Relaxed structures from a DFT study of the aqueous cleavage of the Si-O bond of Si(CH3)(OH)2-OSiH3 (a cluster model of a low-k organosilicate) by two HF; 3 further explicit waters, its parts already together

They can include metastable forms and fragments. Learned potentials proposed many of the starting structures.

The reactants' complex (1 C, 2 F, 16 H, 6 O and 2 Si atoms, singlet), relaxed in B3LYP-D4 in a continuum of water:
27
pbc="F F F"
C 1.082 0.918 3.126
Si 0.3 0.455 1.527
O -1.229 -0.058 1.819
O 0.355 1.734 0.503
O 1.105 -0.812 0.801
Si 2.67 -1.227 0.435
F 0.251 -1.203 -2.919
F -2.863 -0.784 -0.255
O -0.643 -2.206 -0.925
O -2.816 1.108 -1.66
O -0.225 1.349 -2.146
H 1.041 0.076 3.835
H 0.562 1.777 3.579
H 2.138 1.196 2.978
H -1.831 -0.307 1.086
H 0.18 1.598 -0.46
H 3.334 -0.118 -0.292
H 3.416 -1.518 1.683
H 2.612 -2.434 -0.418
H -3.123 1.894 -1.177
H -1.523 -1.8 -0.749
H -0.142 -1.655 -2.076
H -0.065 -1.849 -0.215
H -1.852 1.273 -1.886
H -2.861 0.107 -0.905
H 0.043 0.474 -2.51
H 0.083 2.015 -2.78
